{"compound": "pre-reaction complex of the gas-phase ligand exchange TaH2(CH3)Cl2 + AlH3 → TaH3Cl2 + AlH2(CH3)", "system": "spin singlet", "method": "r²SCAN-D4//ωB97X-D3(BJ)", "remark": "not checked against measurements", "H − H(separated reactants) at 298 K [kJ/mol]": -148.2}
{"compound": "the product complex of the gas-phase ligand exchange Ti(N(CH3)2)2Cl2 + Al(CH3)3 → Ti(N(CH3)2)2(CH3)Cl + Al(CH3)2Cl", "system": "singlet", "method": "r²SCAN-D4//ωB97X-D3(BJ)", "remark": "not checked against measurements", "H − H(separated reactants) at 298 K [kJ/mol]": -91.4}
{"compound": "reactant complex of the gas-phase reaction Hf(MeCp)2(CH3)2 + Si(OH)(CH3)(OSiH3)2 → Hf(OSi(CH3)(OSiH3)2)(MeCp)(CH3)2 + MeCpH", "system": "singlet; second reactant: a molecular model of a silanol beside a methyl; surface modeled: a low-k organosilicate; MeCpH: 1-methylcyclopentadiene", "method": "PBE0-D3(BJ)//ωB97X-D3(BJ)", "remark": "not checked against measurements", "H − H(separated reactants) at 298 K [kJ/mol]": -30.4}
{"compound": "reactant complex (RC) for HfCl4 + CH3C(O)OH → Hf(CH3C(O)O)Cl3 + HCl (protolysis, gas phase)", "system": "spin singlet", "method": "PBE0-D3(BJ)//ωB97X-D3(BJ)", "remark": "not checked against measurements", "H − H(separated reactants) at 298 K [kJ/mol]": -87.1}
{"compound": "product complex of Sn(N(CH3)2)4 + HCOOH → Sn(N(CH3)2)3(HCOO) + HN(CH3)2 (gas-phase protolysis)", "system": "spin singlet", "method": "PW6B95-D3(BJ)//ωB97X-D3(BJ)", "remark": "not checked against measurements", "H − H(separated reactants) at 298 K [kJ/mol]": -112.8}
{"compound": "encounter complex in the gas-phase protolytic reaction of Nb(OH)2Cl3 with H2O yielding Nb(OH)3Cl2 and HCl", "system": "spin singlet", "method": "PW6B95-D3(BJ)//ωB97X-D3(BJ)", "remark": "not checked against measurements", "H − H(separated reactants) at 298 K [kJ/mol]": -60.1}
{"compound": "intermediate of the gas-phase reaction Hf(CH3O)(MeCp)2(CH3) + SiH(NH2)3 → HfH(MeCp)2(CH3) + Si(NH2)3(OCH3)", "system": "singlet, with both the old and the new bonds; second reactant: a molecular model of a hydride on nitride; surface modeled: silicon nitride", "method": "r²SCAN-D4//ωB97X-D3(BJ)", "remark": "not checked against measurements", "H − H(separated reactants) at 298 K [kJ/mol]": 11.6}
{"compound": "intermediate of the gas-phase ligand exchange Nb((CH3)3CN)(N(CH3)2)3 + SiH2I2 → Nb((CH3)3CN)(N(CH3)2)2I + SiH2IN(CH3)2", "system": "spin singlet, original and newly formed bonds coexisting", "method": "ωB97M-V//ωB97X-D3(BJ)", "remark": "not checked against measurements", "H − H(separated reactants) at 298 K [kJ/mol]": -47.2}
{"compound": "reactant complex (RC) for PtF6 + (CH3)2NNH2 → Pt(CH3N(CH3)NH)F5 + HF (protolysis, gas phase)", "system": "triplet spin state", "method": "ωB97M-V//ωB97X-D3(BJ)", "remark": "not checked against measurements; strong spin-orbit coupling is left out", "H − H(separated reactants) at 298 K [kJ/mol]": -373.5}
{"compound": "product-side complex of the gas-phase protolysis ReF6 + CH3CH(CH3)OH = Re(CH3CH(CH3)O)F5 + HF", "system": "in the doublet electronic state", "method": "PW6B95-D3(BJ)//ωB97X-D3(BJ)", "remark": "not checked against measurements; strong spin-orbit coupling is left out", "H − H(separated reactants) at 298 K [kJ/mol]": -90.8}
{"compound": "the reactant complex of the gas-phase insertion TaH3Cp2 + SiH2 → TaH2(SiH3)Cp2", "system": "singlet", "method": "PW6B95-D3(BJ)//ωB97X-D3(BJ)", "remark": "not checked against measurements", "H − H(separated reactants) at 298 K [kJ/mol]": -121.7}
{"compound": "complex between the products Ir(OH)3F3 and HF of the gas-phase Ir(OH)2F4 + H2O protolysis", "system": "S = 3/2", "method": "r²SCAN-D4//ωB97X-D3(BJ)", "remark": "not checked against measurements; strong spin-orbit coupling is left out", "H − H(separated reactants) at 298 K [kJ/mol]": -56.8}
{"compound": "product complex for the gas-phase ligand-exchange reaction IrCl3 + Al(C2H5)3 → Ir(C2H5)Cl2 + Al(C2H5)2Cl", "system": "triplet spin state", "method": "PBE0-D3(BJ)//ωB97X-D3(BJ)", "remark": "not checked against measurements; strong spin-orbit coupling is left out", "H − H(separated reactants) at 298 K [kJ/mol]": -295.7}
{"compound": "the reactant complex of the gas-phase reaction MoH2Cp2 + Si(NH2)(OSiH3)3 → MoH2(NH2)Cp + Si(OSiH3)3(cyclo[CHCHCHCHCH])", "system": "singlet; second reactant: a molecular model of an amino group on oxide; surface modeled: silicon oxynitride", "method": "PW6B95-D3(BJ)//ωB97X-D3(BJ)", "remark": "not checked against measurements", "H − H(separated reactants) at 298 K [kJ/mol]": -37.0}
{"compound": "reactant complex of the gas-phase protolysis Cu(dmap)2 + (CH3)2NNH2 → Cu(CH3N(CH3)NH)(dmap) + Hdmap", "system": "doublet; Hdmap: 1-dimethylamino-2-propanol, dmap: 1-dimethylamino-2-propoxide", "method": "r²SCAN-D4//ωB97X-D3(BJ)", "remark": "not checked against measurements", "H − H(separated reactants) at 298 K [kJ/mol]": -46.2}
{"compound": "the reactant complex of the gas-phase ligand exchange TaH2(CH3O)3 + AlH3 → TaH3(CH3O)2 + AlH2(CH3O)", "system": "singlet", "method": "r²SCAN-D4//ωB97X-D3(BJ)", "remark": "not checked against measurements", "H − H(separated reactants) at 298 K [kJ/mol]": -153.7}
{"compound": "reactant complex of the gas-phase ligand exchange Nb((CH3)3CN)(N(CH3)2)3 + Al(CH3)2Cl → Nb((CH3)3CN)(N(CH3)2)2Cl + Al(N(CH3)2)(CH3)2", "system": "spin singlet", "method": "ωB97M-V//ωB97X-D3(BJ)", "remark": "not checked against measurements", "H − H(separated reactants) at 298 K [kJ/mol]": -155.1}
{"compound": "the reactant complex of the gas-phase ligand exchange AlH2(C2H5) + BH3 → AlH3 + BH2CH2CH3", "system": "singlet", "method": "ωB97M-V//ωB97X-D3(BJ)", "remark": "not checked against measurements", "H − H(separated reactants) at 298 K [kJ/mol]": -169.6}
{"compound": "product complex of the gas-phase abstraction Al(N(CH3)2)3 + O → Al(CH3NCH2)(N(CH3)2)2 + OH", "system": "triplet spin state", "method": "r²SCAN-D4//ωB97X-D3(BJ)", "remark": "not checked against measurements", "H − H(separated reactants) at 298 K [kJ/mol]": -403.4}
{"compound": "the product complex of the gas-phase ligand exchange Ir(acac)(cod) + AlCl3 → Ir(cod)Cl + Al(acac)Cl2", "system": "singlet; acac: acetylacetonate, cod: 1,5-cyclooctadiene", "method": "ωB97M-V//ωB97X-D3(BJ)", "remark": "not checked against measurements", "H − H(separated reactants) at 298 K [kJ/mol]": -185.1}
{"compound": "encounter complex in the gas-phase protolytic reaction of Ta(CH3O)(CH3)3Cl with CH3OH yielding Ta(CH3O)2(CH3)3 and HCl", "system": "spin singlet", "method": "ωB97M-V//ωB97X-D3(BJ)", "remark": "not checked against measurements", "H − H(separated reactants) at 298 K [kJ/mol]": -32.2}
{"compound": "encounter complex in the gas-phase protolytic reaction of TaI5 with CH3CH2OH yielding Ta(CH3CH2O)I4 and HI", "system": "spin singlet", "method": "PBE0-D3(BJ)//ωB97X-D3(BJ)", "remark": "not checked against measurements", "H − H(separated reactants) at 298 K [kJ/mol]": -75.5}
{"compound": "reactant complex (RC) for In(CH3)3 + (CH3)2NNH2 → In(CH3N(CH3)NH)(CH3)2 + CH4 (protolysis, gas phase)", "system": "spin singlet", "method": "PW6B95-D3(BJ)//ωB97X-D3(BJ)", "remark": "not checked against measurements", "H − H(separated reactants) at 298 K [kJ/mol]": -68.2}
{"compound": "intermediate in the gas-phase exchange of ligands between Ti(CH3)2Br2 and Al(CH3)3 to give Ti(CH3)3Br and Al(CH3)2Br", "system": "spin singlet, original and newly formed bonds coexisting", "method": "PW6B95-D3(BJ)//ωB97X-D3(BJ)", "remark": "not checked against measurements", "H − H(separated reactants) at 298 K [kJ/mol]": -41.2}
{"compound": "intermediate in the gas-phase exchange of ligands between PtF6 and BCl3 to give PtClF5 and BCl2F", "system": "triplet, whose only reacting bonds are the old Pt-F and the new B-F", "method": "PW6B95-D3(BJ)//ωB97X-D3(BJ)", "remark": "not checked against measurements; strong spin-orbit coupling is left out", "H − H(separated reactants) at 298 K [kJ/mol]": -83.4}
{"compound": "the product complex of the gas-phase ligand exchange WH2(O)F2 + AlH3 → WH3(O)F + AlH2F", "system": "singlet", "method": "PBE0-D3(BJ)//ωB97X-D3(BJ) (ωB97X-V for some structures)", "remark": "not checked against measurements", "H − H(separated reactants) at 298 K [kJ/mol]": -239.3}
{"compound": "reactant complex of the gas-phase ligand exchange Ti(N(CH3)2)2Cl2 + BH3 → TiH(N(CH3)2)Cl2 + BH2N(CH3)2", "system": "spin singlet", "method": "ωB97M-V//ωB97X-D3(BJ)", "remark": "not checked against measurements", "H − H(separated reactants) at 298 K [kJ/mol]": -56.9}
{"compound": "intermediate of the gas-phase protolysis Rh(hfac)(CO)2 + (CH3)2NNH2 → Rh(CH3N(CH3)NH)(CO)2 + Hhfac", "system": "singlet, whose only reacting bonds are the old H-N and the new Rh-N; Hhfac: hexafluoroacetylacetone (enol), hfac: hexafluoroacetylacetonate", "method": "r²SCAN-D4//ωB97X-D3(BJ)", "remark": "not checked against measurements", "H − H(separated reactants) at 298 K [kJ/mol]": 2.1}
{"compound": "reactant complex of the gas-phase ligand exchange NiCl2 + Si(CH3)3(N(CH3)2) → Ni(N(CH3)2)Cl + SiCl(CH3)3", "system": "triplet spin state", "method": "PBE0-D3(BJ)//ωB97X-D3(BJ)", "remark": "not checked against measurements", "H − H(separated reactants) at 298 K [kJ/mol]": -132.3}
{"compound": "encounter complex in the gas-phase protolytic reaction of GaF3 with HBr yielding GaBrF2 and HF", "system": "spin singlet", "method": "ωB97M-V//ωB97X-D3(BJ)", "remark": "not checked against measurements", "H − H(separated reactants) at 298 K [kJ/mol]": -44.8}
{"compound": "reactant complex of the gas-phase ligand exchange Rh(acac)(cod) + AlH(CH3)2 → RhH(cod) + Al(acac)(CH3)2", "system": "singlet; acac: acetylacetonate, cod: 1,5-cyclooctadiene", "method": "PBE0-D3(BJ)//ωB97X-D3(BJ)", "remark": "not checked against measurements", "H − H(separated reactants) at 298 K [kJ/mol]": -78.5}
{"compound": "reactant complex of the gas-phase ligand exchange TaH3Cp2 + Al(CH3)3 → TaH3(CH3)Cp + Al(CH3)2Cp", "system": "spin singlet", "method": "ωB97M-V//ωB97X-D3(BJ)", "remark": "not checked against measurements", "H − H(separated reactants) at 298 K [kJ/mol]": -71.3}